[DFT-PBEsol] manganese at the symmetric [1-10] tilt boundary Σ3 (112) of fcc rhodium, segregant areal density 1.41 nm^-2 (remark: the same calculation in r2SCAN missed its lab check; the solute's site lies off the boundary plane): segregation energy from its most stable site in bulk Rh (negative if bound) (most stable site) = -0.02 eV
[r²SCAN+rVV10] Br/Mo(211) with 16.5 Br atoms nm⁻² adsorbed on the originally clean surface, cell area 0.97 nm² (remark: a rebuilt layer, which a real surface needn't reach; r2SCAN+rVV10's magnetism here may be an artefact): number of broken back bonds in the cell = 16
[DFT-HSE06] A-type lanthanum oxide, hydrogen at an interstitial site next to strontium incorporated on the lanthanum sublattice, charge -1, spin 1/2, about Cs symmetry, nucleus: La with 7 O at 2.32 to 2.81 Å, 4.76 Å from the atom with the most spin (remark: this charge is never the stable one; the isotropic part lacks core polarization): isotropic ¹³⁹La hyperfine coupling a = 22.6 MHz, axial ¹³⁹La hyperfine coupling b (A∥ = a + 2b) = 3.48 MHz
[HISS] a Ga vacancy near the interface of SiO2 on the polar faces of GaN, 0.6 Å into the GaN from interface 1, the Ga face, (0001), of GaN against SiO2, at a site bonded to 3 N + 1 O (remark: one site in one model; a nearby site is lower; a lower state of another sort isn't counted; includes a wider rearrangement of the stack; the carrier is trapped on other atoms nearby; the same calculation in HSE06 missed its lab check): effective correlation energy U (charge 0) = -0.44 eV, effective correlation energy U (charge -1) = -0.56 eV
[DFT-r2SCAN] GaAlAs2 (P-4m2) with a substitutional Se concentration of 6.8×10²⁰/cm³ (3.12% of As lattice sites), chemically ordered alloy, periodic neutral impurities, r2SCAN lattice of the undoped host, spin-orbit coupling neglected (remark: the same calculation in HSE06 missed its lab check): rise of the absorption edge (undoped host with as many electrons in rigid bands) = 0.374 eV, optical effective mass (undoped host with as many electrons in rigid bands) = 0.329 m_e, unscreened plasma energy (undoped host with as many electrons in rigid bands) = 1.69 eV
[DFT-HSE06] aluminum nitride, platinum incorporated on the aluminum sublattice, M_tot = 2 μ_B at q = -1, M_tot = 1 μ_B at q = -2 (remark: such barriers missed their lab check, and real ones can be far lower): Marcus capture barrier (electron capture at charge -1) = 0.44 eV, Marcus capture barrier (hole capture at charge -2) = 2.45 eV
[harmonic transition-state theory on optB88-vdW//rev-vdW-DF2] the reaction Ir(CO)2* → Ir(CO)* + CO* on Si-terminated IrSi(011) (axes b < a < c) precovered with 15.3 Si per nm², 1.57 nm² cell (remark: the same calculation in rev-vdW-DF2 missed its lab check on clean surfaces' barriers; the surface itself rearranges; the layer rearranges into a lower form than its reference; an adsorbed state may be short-lived; the barrier may be too high, as the path starts above the reactants' lowest state; the layer is metastable): log10 of the forward rate constant in s⁻¹ (200 °C) = 1.6, log10 of the forward rate constant in s⁻¹ (300 °C) = 3.5, log10 of the forward rate constant in s⁻¹ (400 °C) = 4.8, log10 of the backward rate constant in s⁻¹ (300 °C, per site at unit coverages) = 5.9
[optB88-vdW on rev-vdW-DF2 geometries] bare (101)-oriented anatase TiO2 substrate, ordered monolayer of the alcohol C10H5F17O (R-OH → RO* + H*, R = 1H,1H,2H,2H-perfluorodecyl, H* on a surface anion), Γ = 2.07 molecules nm⁻², 2/cell (remark: this kind of calculation missed its lab check; such changes were mostly too negative): change in work function on coating (the step in the vacuum level, with no band bending) = -0.74 eV
[DFT-HSE06] tetragonal ordered Mg0.5Zn0.5Se (P-4m2, No. 115), iridium incorporated on the zinc sublattice, chemically ordered alloy: emission width at 300 K (electron capture at charge +1) = 0.39 eV
[r²SCAN molecular dynamics] amorphous SiO2 with 4.1 Si-CH3 per nm², one impact of a neutral 25 eV H atom, incident along the normal, on a line that passes 0.98 Å from H 1.2 Å above the top and 1.54 Å from H 1.4 Å above the top, slab at 0 K, depths below the host's highest atom, negative above it (remark: one trajectory, not a mean; a learned potential made the glass): gain in potential energy (at 5.7 fs) = 1.41 eV, gain in potential energy (at 6.6 fs) = 1.01 eV, gain in potential energy (at 11.2 fs) = 0.33 eV, gain in potential energy (at 15.9 fs) = 3.68 eV, gain in potential energy (at 17.5 fs) = 10.68 eV, gain in potential energy (at 19.3 fs) = 4.86 eV
[B2GP-PLYP-D3(BJ)//ωB97X-D3(BJ)] PCl2⁻ channel of dissociative electron attachment to gaseous PCl2(hmds), with loss of neutral hmds, hmds: bis(trimethylsilyl)amido (remark: not checked against measurements): thermochemical threshold energy at 0 K = 2.21 eV
[DFT-PBEsol] diffusion of the interstitial B along the (101)[010] symmetric tilt grain boundary in θ-CuAl2 (remark: not checked against measurements; a lower structure of the clean boundary exists): migration barrier (along [010]) = 1.15 eV, migration barrier (along [-101]) = 1.15 eV, migration barrier in the easiest direction minus the bulk's = 0.88 eV, migration barrier in the easiest direction minus the bulk's, plus the segregation energy = 0.50 eV
[DFT-r2SCAN] Re atom occupying an Ru site in amorphous Ru37Ta37N26, mean value over the sites sampled (remark: not checked against measurements; a learned potential made the glass; only 2 sites gave a value): substitution energy (against bulk Re and bulk Ru) = 0.37 eV
[optB86b-vdW] bilayer of GaSe-type Ga2SSe (Se-Ga-Ga-S from the bottom) on PtSe2 sliding from AbC AccA to AbC BaaB stacking, site order bottom to top, uppercase = anion, coherently strained layers (remark: not checked against measurements): lattice constant = 3.696 Å, change in the electrostatic potential step (vacuum above minus below) = -117.5 mV, switchable 2D polarization (half the magnitude of the change in the vertical dipole per area) = 0.520 pC/m
[r²SCAN+rVV10//rev-vdW-DF2] cleavage of CHC* into C2* + H* on a D0₂₃ ZrAl3(110) slab terminated by Al (remark: the same calculation in rev-vdW-DF2 missed its lab check): activation barrier from the adsorbed reactant = 0.98 eV
[r²SCAN + T-matrix and Boltzmann transport] argutite (germanium dioxide), carbon incorporated on the oxygen sublattice, 1 × 10²⁰ cm⁻³ defects in the -1 charge state, 1 unpaired electron each, excluding scattering by free carriers (remark: this method missed its lab check on dopants that give free carriers; the defect's scattering is probably a little low; leaves out scattering by the defect's spin or reorientation): mean phonon-defect scattering rate (1.5 THz) = 0.091 ns⁻¹, mean phonon-defect scattering rate (2 THz) = 0.27 ns⁻¹, mean phonon-defect scattering rate (3 THz) = 1.5 ns⁻¹, mean phonon-defect scattering rate (4 THz) = 10 ns⁻¹, mean phonon-defect scattering rate (6 THz) = 50 ns⁻¹, mean phonon-defect scattering rate (8 THz) = 32 ns⁻¹
[DFT-HSE06] α-alumina (R-3c, No. 167), hafnium incorporated on the aluminum sublattice next to gallium incorporated on the aluminum sublattice, charge 0, spin 1/2, about C3 symmetry, nucleus: Ga with 3 O at 1.87 Å, part of the defect and with the most spin (remark: this charge is never the stable one; the isotropic part lacks core polarization): isotropic ⁶⁹Ga hyperfine coupling a = 3854 MHz, axial ⁶⁹Ga hyperfine coupling b (A∥ = a + 2b) = 74.2 MHz
[TASK] Si dangling bond with three N back-bonds plus an added Br atom near the interface between Si3N4 and the polar faces of GaN, 1.0 Å into amorphous Si3N4 from interface 2 (N face, (000-1), of GaN) (remark: one site in one model; a lower structure may be missing; the defect moves or rebonds away from this site; the same calculation in HSE06 missed its lab check): transition level above valence band of GaN (+1/0) = 1.27 eV
[r²SCAN molecular dynamics] fully OH-terminated Si(111) surface, recoil ejection of Si from the surface, surface-normal outward recoil, Si with 4 Si-Si bonds to the surface, 2.92 Å below the topmost atom, lateral cell 1.15 nm², 0 K (remark: this method missed its lab check on differences between elements' cohesive energies; it passes close to another atom): threshold recoil energy = 13.3 eV, ratio of the threshold recoil energy to the frozen-atom removal energy = 1.47
[HSE06 on r²SCAN+rVV10 geometries] (Si, Sn)-codoped t-HfO2 (P42/nmc) with dopants on 3.12% and 3.12% of cation sites, respectively, unstressed, disorder represented by a single Hf30SiSnO64 quasirandom cell (remark: not checked against measurements; the tetragonal cell is distorted, and is tetragonal only on average): highest filled level relative to the polar Pca21 phase's (aligned at the anions) = -0.08 eV, lowest empty level relative to the polar Pca21 phase's (aligned at the anions) = 0.09 eV
[HISS] near-interface Si dangling bond with two Si and one Ge back-bonds at SiO2 on Si-strained Si0.75Ge0.25(110), 0.8 Å into the Si0.75Ge0.25 from interface 2, total charge 0, reaction: Si• + H2O → Si-OH + H (remark: one path at one site in one model; the bonds that change differ from those named; the released atom ends up bonded, not free; an end point may not be fully relaxed; not checked against measurements): energy of the transition state relative to the neutral dangling bond alone and H2O in the gas = 1.29 eV, energy of the final state relative to the neutral dangling bond alone and H2O in the gas = 0.76 eV
[ωB97M-V/SMD//B3LYP-D4] aqueous first transition state for Si-N bond cleavage of Si(NH2)(OH)2-NHSiH3, a Si3N4 cluster, by HF plus HCl, 3 further explicit waters, etchant at 1 mol/L, its parts already together, associative path; at this point: Si-F forms and H transfer: Si-N Wiberg bond order (bond to the leaving group) = 0.81, intrinsic atomic orbital charge on the central Si = 1.86 e, intrinsic atomic orbital charge on the leaving N = -1.19 e, Si-F Wiberg bond order (forming bond) = 0.14
[r²SCAN+rVV10] nitrogen- and hydrogen-codoped monoclinic ZrO2, space group P21/c, with N on 3.12% and H on 3.12% of anion sites, supercell of Zr32O60N2H2, σij = 0 for all components (remark: not checked against measurements): energy relative to the polar Pca21 phase = -45.6 meV per formula unit
[r²SCAN ΔSCF] a-InGaZnO (In:Ga:Zn = 3:2:1), In atom (neighbours O at 2.14, 2.14, 2.22, 2.22 and 2.53 Å; H at 1.91 Å; nearest metal Ga at 3.00 Å; 1.91 Å from the defect) at an O vacancy holding two H (charge 0; as two H on metals; the missing O was bonded to 2 In and 1 Ga; nearest metals Ga at 2.0 Å, In at 2.0 Å, In at 2.2 Å, Ga at 3.2 Å and Ga at 3.4 Å) (remark: not checked against measurements; a learned potential made the glass): core-level In 3d binding-energy shift (relative to its element's mean in the defect-free film) = 0.16 eV